First-principles data

compound  space group  system  functional  remark  result
gaseous ZrCl3(NEtMe)  -  name: trichloro(ethylmethylamido)zirconium  ωB97X-D3(BJ)  -  zero-point energy 3.125 eV
OH-terminated m-ZrO2(-111) (4.5 bridging OH nm⁻²)  -  O atom (in C3H5O2; bonded to C, and to Zr of the surface) of reacted EtCOOH (split into C3H5O2 (on Zr) and H (on O)), coverage 0.75 per nm²  r2SCAN ΔSCF on r2SCAN+rVV10 geometries  its lab check passed, but had no case like this; other products may be lower  O 1s BE (vs. E_vac of the adsorbate-free surface, one-point calibration to experiment) 536.15 eV; O 1s relative binding energy (substrate line set to zero) 1.49 eV; initial-state O 1s chemical shift referenced to the substrate signal 0.42 eV; screening component of the substrate-referenced oxygen 1s binding-energy shift 1.07 eV
F interstitial in 1:1:2 (In:Ga:Zn) amorphous In-Ga-Zn oxide  -  mean over sites, Fermi level at the conduction band minimum, against ½F2  HISS  a learned potential made the glass; not checked against measurements  defect formation energy E^f[X^q] for q = -1 -3.79 eV
cyclo[CH2CH2CH2CHCHCH]* → chd* + H* on Mo(321)  -  chd: 1,3-cyclohexadiene  harmonic transition-state theory on rev-vdW-DF2  this method missed its lab check on barriers  lg(k_fwd/s⁻¹) at 200 °C 10.2; lg(k_fwd/s⁻¹) at 300 °C 10.7; lg(k_fwd/s⁻¹) at 400 °C 11.1; lg(k_rev/s⁻¹) at 300 °C, site-normalised, unit coverages 4.9
Co_4/α-cristobalite SiO2(101), F coverage 4.9 per nm²  -  -  r2SCAN+rVV10  this method missed its lab check; reactions weren't searched for, so a lower one may exist  energy of a surface-bond-breaking form relative to the ground-state intact form -0.55 eV
silicon (100) surface in the 2×1 reconstruction with one chlorine atom bonded to each dimer atom  -  Br atom (bonded to Si of the surface) of reacted HfBr4 (split into Br3ClHf (with Cl from the slab, with no bond to the surface) and Br (on Si)), coverage 0.85 per nm²  HSE06 ΔSCF on r2SCAN+rVV10 geometries  not checked against measurements; other products may be lower  Br 3d5/2 core-level shift (CLS) from the line of Br bound to Hf in gas-phase HfBr4 -1.52 eV
TiSi  Pnma  interstitial O, another low site, O next to 4 Ti and 2 Si, 1.91 Å from the nearest ideal Ti site  RPBE on rescaled r2SCAN geometries  not checked against measurements  relative energy E_rel with respect to the site most favoured by r2SCAN (O with 1 Si and 3 Ti neighbours, no zero-point correction) 0.03 eV
β-Si3N4(0001) terminated with 6.0 NH2 and 6.0 NH groups per nm²  -  reaction N-Hf(NEtMe)3* + N2H4 → N-Hf(NEtMe)2(NHNH2)* + HNEtMe (co-reactant's ligand exchange; following N-H* + Hf(NEtMe)4 → N-Hf(NEtMe)3* + HNEtMe; the grafted Hf is bonded to one NH and one NH2 of the surface), 1.50 nm² cell  transition-state theory on r2SCAN+rVV10  this method missed its lab check on barriers; a higher saddle may lie on the way  lg(k/s⁻¹), adsorbed state → TS, at 100 °C 0.5; lg(k/s⁻¹), adsorbed state → TS, at 200 °C 3.2; lg(k/s⁻¹), adsorbed state → TS, at 300 °C 4.9; lg(k/s⁻¹), adsorbed state → TS, at 400 °C 6.2